DFT results

crystal & case & method & remark & shortest bond length W-W [Å] & longest bond length W-W [Å] & bond length W-Cl (to the adsorbate) [Å] & bond length W-Ti (to the adsorbate) [Å] \\
\hline
bare W(110) & surface W atom (bonded to 10 W, and to Cl and Ti of the adsorbate; 0.1 Å above the adsorbate-free surface's top heavy atom; one of 2 alike) beside the adsorbed product of the step TiCl2* → TiCl* + Cl* (earlier: TiCl4 dissociates at its bond to Cl, then the fragment gives Cl to the face), coverage 0.88 per nm² & r2SCAN+rVV10 & the product may have lower forms & 2.68 & 3.20 & 2.49 & 2.99 \\